Task: estimate the DFT (PBEsol) result for ditantalum pentoxide (space group Pmm2) ((001) plane strained biaxially by +1%).
Answer: longest Ta bond length in the first coordination shell 2.385 Å and ε⊥ (normal to the (001) plane) -0.608 %